1. HgZn5S4Te2 (R3): GGA-PBEsol a 6.941 Å, unit-cell parameter c 19.79 Å, D_calc 5.495 g/cm3, mean distance to the closest neighbouring atom 2.388 Å
2. La4CoBiSb (Amm2, no. 38), +1.5% strain applied along the [100] axis: r²SCAN a 4.910 Å, b-axis lattice constant 5.166 Å, unit-cell parameter c 16.92 Å, D_calc 7.316 g/cm3, mean distance to the closest neighbouring atom 2.916 Å, smallest first-neighbour distance of lanthanum 2.455 Å
3. CsRbLa2O4 (P-6m2, no. 187): GGA-PBEsol a 3.721 Å, unit-cell parameter c 13.26 Å, D_calc 5.848 g/cm3, mean distance to the closest neighbouring atom 2.594 Å
4. molybdenum disulfide (MoS2) (P-6m2, no. 187): HSE06+D3 a 3.134 Å, unit-cell parameter c 19.22 Å, D_calc 4.877 g/cm3, mean distance to the closest neighbouring atom 2.381 Å, smallest first-neighbour distance of molybdenum 2.381 Å, maximum first-shell Mo–neighbour separation r_max 2.381 Å [experiment: MoS2 (P63/mmc): density = 4.96 g/cm³]
5. Li5HCl4 (I4/mmm, no. 139), +2% strain applied along the [110] axis: HSE06 a 3.558 Å, unit-cell parameter c 24.80 Å, D_calc 1.879 g/cm3, mean distance to the closest neighbouring atom 2.296 Å, smallest first-neighbour distance of hydrogen 2.047 Å, maximum first-shell H–neighbour separation r_max 2.047 Å
6. InAl3P2SbAs (Cm, no. 8), +1% biaxial strain parallel to (100): HSE06 a 13.46 Å, b-axis lattice constant 4.139 Å, unit-cell parameter c 7.189 Å, D_calc 3.827 g/cm3, mean distance to the closest neighbouring atom 2.441 Å, smallest first-neighbour distance of arsenic 2.459 Å
7. Fe3CoSi4 (R3, no. 146), +2.4% biaxial strain parallel to (0001): GGA-PBEsol a 6.371 Å, unit-cell parameter c 7.542 Å, D_calc 6.366 g/cm3, mean distance to the closest neighbouring atom 2.285 Å, smallest first-neighbour distance of iron 2.297 Å, maximum first-shell Fe–neighbour separation r_max 2.776 Å
8. Mg2TeSO8 (P-4m2, no. 115): HSE06 a 5.764 Å, unit-cell parameter c 8.164 Å, D_calc 2.059 g/cm3, mean distance to the closest neighbouring atom 1.665 Å
9. A15 Ta3Sn, +2% strain applied along the [111] axis: r²SCAN a 5.306 Å, D_calc 14.72 g/cm3, mean distance to the closest neighbouring atom 2.732 Å, smallest first-neighbour distance of tin 2.966 Å, maximum first-shell Sn–neighbour separation r_max 2.967 Å, average transverse strain -0.821 % [experiment: unstrained Ta3Sn (A15, Pm-3n): a = 5.28 Å]
10. Mo3GaC2 (P63/mmc, no. 194): r²SCAN a 3.068 Å, unit-cell parameter c 18.20 Å, D_calc 8.539 g/cm3, mean distance to the closest neighbouring atom 2.223 Å
11. PbHgZnTe3 (I4mm, no. 107), at a pressure of 1 GPa: r²SCAN a 4.350 Å, unit-cell parameter c 18.08 Å, D_calc 8.307 g/cm3, mean distance to the closest neighbouring atom 2.911 Å
12. Rb2LiCrI6 (P-3m1, no. 164): GGA-PBEsol a 7.880 Å, unit-cell parameter c 6.874 Å, D_calc 4.453 g/cm3, mean distance to the closest neighbouring atom 2.953 Å, smallest first-neighbour distance of lithium 2.890 Å, maximum first-shell Li–neighbour separation r_max 2.890 Å
13. MgHg2STe2 (Cm, no. 8), at a pressure of 1.5 GPa: HSE06 a 14.60 Å, b-axis lattice constant 4.431 Å, unit-cell parameter c 6.180 Å, D_calc 6.524 g/cm3, mean distance to the closest neighbouring atom 2.585 Å, smallest first-neighbour distance of magnesium 2.408 Å
14. SrN6 (P21/m), +0.5% uniaxial strain along [100]: r²SCAN a 5.331 Å, b-axis lattice constant 4.032 Å, unit-cell parameter c 9.433 Å, D_calc 2.845 g/cm3, mean distance to the closest neighbouring atom 1.393 Å, smallest first-neighbour distance of strontium 2.698 Å [experiment: unstrained SrN6 (Fddd): density = 2.73 g/cm³]
15. AuInSSe (P4mm, no. 99): GGA-PBEsol a 3.779 Å, unit-cell parameter c 11.56 Å, D_calc 8.507 g/cm3, mean distance to the closest neighbouring atom 2.667 Å
16. Zn6S3Se2Te (R3m, no. 160): HSE06 a 3.986 Å, unit-cell parameter c 58.73 Å, D_calc 4.772 g/cm3, mean distance to the closest neighbouring atom 2.401 Å, smallest first-neighbour distance of zinc 2.333 Å, maximum first-shell Zn–neighbour separation r_max 2.655 Å
17. Ga3N2P (R3): r²SCAN a 5.908 Å, unit-cell parameter c 16.79 Å, D_calc 5.266 g/cm3, mean distance to the closest neighbouring atom 2.029 Å
18. TaSi2C3 (P3m1, no. 156), at a pressure of 6 GPa: r²SCAN a 3.133 Å, unit-cell parameter c 15.94 Å, D_calc 6.694 g/cm3, mean distance to the closest neighbouring atom 1.923 Å
19. CoNi2Ga3 (P4/mmm): r²SCAN a 2.813 Å, unit-cell parameter c 8.937 Å, D_calc 9.050 g/cm3, mean distance to the closest neighbouring atom 2.480 Å
20. Ag12CuIn3 (P4/mmm, no. 123): r²SCAN a 4.151 Å, unit-cell parameter c 16.49 Å, D_calc 9.951 g/cm3, mean distance to the closest neighbouring atom 2.886 Å, smallest first-neighbour distance of copper 2.803 Å, maximum first-shell Cu–neighbour separation r_max 2.935 Å
21. In5GaN2As4 (Cm, no. 8), -1% biaxial strain parallel to (010): r²SCAN a 20.66 Å, b-axis lattice constant 4.008 Å, unit-cell parameter c 6.943 Å, D_calc 5.953 g/cm3, mean distance to the closest neighbouring atom 2.319 Å, smallest first-neighbour distance of arsenic 2.517 Å
22. Ti2NbMoSe8 (Cm, no. 8), +0.5% biaxial strain parallel to (100): rVV10 a 26.29 Å, b-axis lattice constant 3.484 Å, unit-cell parameter c 6.098 Å, D_calc 5.603 g/cm3, mean distance to the closest neighbouring atom 2.598 Å, smallest first-neighbour distance of titanium 2.586 Å
23. TaW3S3Se5 (P3m1, no. 156): r²SCAN+D3(BJ) a 3.286 Å, unit-cell parameter c 25.52 Å, D_calc 8.514 g/cm3, mean distance to the closest neighbouring atom 2.495 Å
24. ZrNi4Sb (F-43m, no. 216): GGA-PBEsol a 6.849 Å, D_calc 9.257 g/cm3, mean distance to the closest neighbouring atom 2.553 Å, smallest first-neighbour distance of antimony 2.841 Å, maximum first-shell Sb–neighbour separation r_max 2.966 Å
25. C10H8Br2Cl2N2Pt (P-1), at 4 GPa: r²SCAN+D3(BJ) a 3.548 Å, b-axis lattice constant 8.073 Å, unit-cell parameter c 9.839 Å, D_calc 3.542 g/cm3, mean distance to the closest neighbouring atom 1.322 Å, smallest first-neighbour distance of carbon 1.078 Å
26. V4Co4SiGe3 (P-43m, no. 215): GGA-PBEsol a 5.425 Å, D_calc 7.130 g/cm3, mean distance to the closest neighbouring atom 2.340 Å
27. C14 TiCr2 (P63/mmc), -3% biaxial strain in the (0001) plane: r²SCAN a 4.709 Å, unit-cell parameter c 8.054 Å, D_calc 6.520 g/cm3, mean distance to the closest neighbouring atom 2.481 Å, smallest first-neighbour distance of titanium 2.763 Å, maximum first-shell Ti–neighbour separation r_max 3.046 Å [experiment: unstrained TiCr2 (γ2, hexagonal high-temperature form, P63/mmc): a = 4.932, c = 7.961 Å (X-ray diffraction)]
28. MgZn8 (I4/mmm): r²SCAN a 8.300 Å, unit-cell parameter c 3.891 Å, D_calc 6.782 g/cm3, mean distance to the closest neighbouring atom 2.684 Å
29. Pb6SSe4Te (P3m1), -2.4% biaxial strain in the (0001) plane: HSE06 a 4.273 Å, unit-cell parameter c 21.97 Å, D_calc 8.217 g/cm3, mean distance to the closest neighbouring atom 3.053 Å, smallest first-neighbour distance of sulfur 2.989 Å, maximum first-shell S–neighbour separation r_max 2.991 Å
30. TiAl3Cu12 (Fmm2, no. 42), -1% strain applied along the [100] axis: r²SCAN a 8.348 Å, b-axis lattice constant 10.24 Å, unit-cell parameter c 9.079 Å, D_calc 7.627 g/cm3, mean distance to the closest neighbouring atom 2.521 Å, smallest first-neighbour distance of copper 2.511 Å
31. Bi6O8S (R-3, no. 148), at a pressure of 5 GPa: GGA-PBEsol a 6.574 Å, unit-cell parameter c 19.16 Å, D_calc 9.823 g/cm3, mean distance to the closest neighbouring atom 2.225 Å, smallest first-neighbour distance of bismuth 2.151 Å, ΔV/V0 -8.405 %
32. TiRhCuSn (F-43m, no. 216): r²SCAN a 6.261 Å, D_calc 9.013 g/cm3, mean distance to the closest neighbouring atom 2.711 Å